Computed values

| compound | system | functional | remark | harmonic vibrational frequency [cm⁻¹] | vibrational wavenumber in the harmonic approximation with hydrogen exchanged for deuterium [cm⁻¹] |
|---|---|---|---|---|---|
| α-cristobalite SiO2(101) with a single-silanol density of 4.9 nm⁻² | band of the antisymmetric Si-O stretch of O bonded to two Si (one mode per cell) at the reacting site before the step O-SiMe3* + ZnEt2 → O-ZnEt* + SiMe3Et (earlier: SiMe3(NMe2) binds at O-H and loses NMe2 as HNMe2), 1.6 nm² cell | r2SCAN+rVV10 | such values missed their lab check in r2SCAN+rVV10 | 1085 | 1085 |